Simulation summary

* Ti3O (No. 162): DFT-r2SCAN calculated density 4.90 g/cm3, formation energy ΔE_cp relative to the most competing phases 15 meV per atom, E_coh 5.73 eV/atom, D(E_F) 0.65 per eV per atom
* TaTl3Te4 (No. 217): r2SCAN+rVV10 ΔH_f -0.35 eV/atom